Computed values

r2SCAN+D3(BJ)-ATM predicts that chlorine at the oxygen position (4-fold site) in rhombohedral CaBi$_2$SnO$_6$ (calcium bismuth tin oxide) (space group R3) (1 in 18) has a computed widest gap near the Fermi level of 2.228 eV and a computed gap between filled and empty levels of 0.000 eV.

DFT (LDA) gives gallium at the germanium position in monoclinic ZnInGeN$_3$ (space group P2$_1$) (1 in 6) (remark: doubtful: it includes the strain energy of another functional's geometry) a substitution energy of 1.39 eV.

DFT (PBEsol) gives aluminum at the arsenic position in a sheet of SnAsTe$_3$ (1 in 7) a work function of 4.88 eV.

DFT (PBEsol) predicts that the (001) surface of orthorhombic Ti$_5$Co$_6$Cu intermetallic (space group Immm) (18.1 Å film) has a density of states within about 0.2 eV of the Fermi level of 0.813 states/eV per atom.

DFT (PBEsol) gives gold at the palladium position in tetragonal MgPtPd$_2$ intermetallic (space group P4/mmm) (1 in 16) a substitution energy of -0.03 eV.

DFT (LDA) predicts that a neutral astatine-site vacancy (site 2 of 4) in monoclinic CdAt$_3$ (space group C2) (32-atom cell, Cd-rich) (remark: doubtful: it includes the strain energy of another functional's geometry) has a formation energy of 0.74 eV.

DFT (r2SCAN) predicts that a neutral silicon-on-nickel antisite defect in hexagonal Ti$_3$Ni$_3$Ge$_2$Si (space group P$\bar{6}$2m) (27-atom cell) has a mean outward shift of the defect site's first shell of neighbours of 0.009 Å and a largest shift of a host atom of 0.189 Å.

r2SCAN+rVV10 predicts that a neutral hydrogen interstitial in tetragonal CrCo$_2$Zn$_2$ intermetallic (space group I4/mmm) (25-atom cell, from the pure elements) has a formation energy of 0.18 eV.